Computed values

At the TM level, As10Te3 [#166] (pressurized to 3 GPa) shows an electronic DOS in a window of about ±0.4 eV centered on the Fermi energy of 0.210 states/eV per atom.
At the PET-OMat-S (machine-learned potential) level, the tantalum selenide Ta2Se3 [#11] ((001) plane strained biaxially by -3%) shows an elastic strain energy of 13.92 meV per atom and an average in-plane stress (tensile positive) of -3.982 GPa.
At the HSE06 level, TaIrGe [P-42m] (remark: doubtful: it includes the strain energy of another functional's geometry) shows a ΔEf of -0.54 eV atom⁻¹.
At the PBEsol level, the Hf-Ag compound HfAg5 [#123] (remark: doubtful: two programs disagree under PBEsol) shows an index of refraction n for 193 nm light of 0.985.
At the r2SCAN+SOC level, the yttrium iridium boride Y2Ir6B [#225] ((001) plane strained biaxially by +2%) shows a V/N of 15.7 Å³ per atom.
At the r2SCAN level, MgLi5Mn3Ni3 [Imm2] (remark: doubtful: it includes the strain energy of another functional's geometry) shows a ΔEf of 0.16 eV atom⁻¹.
At the PBEsol+DMFT level, the Mn-Fe-Al compound MnFe5Al4 [#123] shows a maximum long-time d-shell magnetic moment in the paramagnetic phase of 1.858 μB and a largest instantaneous d-shell magnetic moment of 2.570 μB.
According to MACE-MPA-0 (machine-learned potential), AgCuPd2La2Ca2 [#8] (pressurized to 1 GPa) has a V/N of 25.2 Å³ per atom.
At the PET-MAD-S 1.6 (machine-learned potential) level, the gold tin antimonide AuSnSb [#93] shows a highest Γ-point phonon frequency of the simulation cell of 137.4 cm⁻¹ and an energy relative to the F-43m ordering of 13.03 meV per atom.
When unstrained MoC (NaCl type, Fm-3m) is measured, the band gap is 0 eV (a metal, no gap). According to PBEsol, γ-molybdenum monocarbide [#187] ((0001) plane strained biaxially by +1.5%) has a calculated E_gap of 0.00 eV.
According to rSCAN, Lu2N [P63mc] (remark: doubtful: it includes the strain energy of another functional's geometry) has a ΔEf of -1.28 eV atom⁻¹.
At the PBEsol level, copper zinc tin sulphide [#82] (uniaxial [110] strain of -3.6%) (remark: doubtful: the gap is so narrow that the bands may be crossed or inverted) shows a calculated Eg (direct) of 0.107 eV.